DFT-PBEsol gives the (100) surface of RuFeSi (space group Cmcm) (3.8 Å film) a work function φ of 5.1 eV.

DFT-r2SCAN gives the (001) surface plane of TiNb10 intermetallic (space group C2/m) (d_slab = 18.5 Å) a work function φ of 3.7 eV.